At the r2SCAN+rVV10 level, the etch step (*O)3SiF + H2O(g) → (*O)2SiF(OH) + *OH (H2O breaking the Si-O back bond; biaxially strained by +4%) on (101)-oriented α-cristobalite SiO2 with 4.9 single surface silanol groups per square nanometer (simulation cell of 1.76 nm²) (remark: this method missed its lab check on barriers; a higher saddle may lie on the way; the reference surface relaxed to a lower form) shows a barrier height ΔE‡ above the adsorbed pre-reaction complex of 1.50 eV, a transition-state energy relative to the separated reactants of 0.81 eV and a reverse barrier of 0.81 eV. According to r2SCAN+rVV10, the reaction CH3* + H* → CH4(g) (recombinative desorption) at two bonded surface atoms (Ga-CH3 and N-H) on otherwise clean GaN(10-10) under −1.5% in-plane strain (A = 1.28 nm² per surface cell) (remark: this method missed its lab check on barriers) has a ΔE‡ of 2.43 eV and a backward barrier from the adsorbed products of 1.00 eV. According to RPBE//r2SCAN+rVV10, the reaction N-H* + N-ZnEt* → (N)2Zn* + C2H6 (later ligand exchange; following N-H* + ZnEt2 → N-ZnEt* + C2H6; the grafted Zn is bonded to one N and one NH2 of the surface) on β-Si3N4(0001) with 6.0 NH2 and 6.0 NH per nm² (1.50 nm² cell) (remark: r2SCAN+rVV10 missed its lab check on barriers; a lower path may exist; may be largely strain) has a reaction barrier of 1.57 eV and a backward activation energy from the adsorbed product complex of 1.39 eV. At the r2SCAN+rVV10 level, the etch step Br(g) → Br (on its neighbour Si), with the surface's Si-Si parted (the first reaction of Br• near the Si-Si dimer bond of (*Si)2(*SiF)SiF) on Si(100) 2×1 with both atoms of every dimer bearing one F (surface area of 1.18 nm² per cell) (remark: this method missed its lab check on barriers; a barrierless path may exist; a lower path may exist; another bond may react more easily; its electronic state is in doubt; other bonds change too; semilocal DFT tends to lower or remove radicals' barriers; the etchant has already bound at the start; the path was followed in a higher electronic state; the saddle may be that of another motion) shows a reaction barrier with respect to the path's starting point of 0.28 eV. According to RPBE//r2SCAN+rVV10, the reaction PH2* + H* → PH* + H2(g) (elimination from an adsorbed fragment; the group's H leaves with the other site's H) at two bonded surface atoms (Ge-PH2 and Ge-H) on H-terminated Ge(110) except at the reaction site (A = 1.36 nm² per surface cell) (remark: not checked against measurements) has a ΔE‡ of 1.79 eV and a ΔE‡_overall, largest rise from any state to a subsequent one, desorption step included of 1.79 eV. At the r2SCAN+rVV10 level, the reaction C2H5* + H* → C2H6(g) (recombinative desorption) at two neighbouring top atoms (Al-C2H5 and Al-H) on AlN(0001) with co-adsorbed H on surrounding sites (θ(H) = 3/4, in-plane cell area 1.00 nm²) (remark: this method missed its lab check on barriers; the saddle covers only part of the step) shows a ΔE‡ of 2.73 eV and a ΔE‡_overall, largest rise from any state to a subsequent one, desorption step included of 2.77 eV. According to r2SCAN+rVV10, the etch step *OH + *OH → *O + H2O(g) (H2O forming from OH and a neighbouring OH; once the site has reacted with 2 HCl) on bixbyite-structured In2O3 (111) surface without adsorbates (simulation cell of 1.78 nm²) (remark: not checked against measurements; the initial surface may have a lower form) has an E_act of 1.52 eV. According to r2SCAN+rVV10, the ligand transfer F* + HI → I* + HF, which hands I to a top Hf atom (originally bonded to 6 F) on HfF4 in the amorphous phase (surface area of 1.39 nm² per cell) (remark: this method missed its lab check on barriers; one site of one small amorphous model) has a barrier height measured from the adsorbed state of 0.54 eV, a transition-state energy relative to the separated reactants of 0.04 eV, a backward barrier from the adsorbed product state of 0.26 eV and a max_(i<j) (Ej − Ei) along the reaction path, including desorption of 0.80 eV.